According to HSE06, CsAgTe (P63/mmc) (carriers: both) has a HSE06 electron effective mass along the lightest direction of 0.11 m₀, a HSE06 electron effective mass along the heaviest direction of 0.39 m₀, an n-type DOS effective mass md* at the HSE06 level of 0.16 m₀, an assured electron density-of-states effective mass (HSE06) of 0.16 m₀, a HSE06 Fermi surface complexity factor for electrons of 1.2 and an assured n-type complexity factor calculated with the HSE06 hybrid functional of 1.2.
At the HSE06 level, Ge6As2P6Se3 (P31m) (carriers: electrons) shows a HSE06 electron effective mass along the lightest direction of 0.31 m₀, a HSE06 electron effective mass along the heaviest direction of 1.00 m₀, an assured electron density-of-states effective mass (HSE06) of 1.58 m₀, a HSE06 Fermi surface complexity factor for electrons of 7.7, an assured n-type complexity factor calculated with the HSE06 hybrid functional of 7.7 and a minimum vertical separation between the two lowest conduction bands near the CBM (HSE06) of 0.03 eV.
According to HSE06, LiSbSe2 (Fd-3m, #227) (carriers: both) has a HSE06 electron effective mass along the lightest direction of 0.31 m₀, a HSE06 electron effective mass along the heaviest direction of 0.31 m₀, an assured electron density-of-states effective mass (HSE06) of 0.59 m₀, a HSE06 Fermi surface complexity factor for electrons of 11.3, an assured n-type complexity factor calculated with the HSE06 hybrid functional of 1.3 and a minimum vertical separation between the two lowest conduction bands near the CBM (HSE06) of 0.26 eV.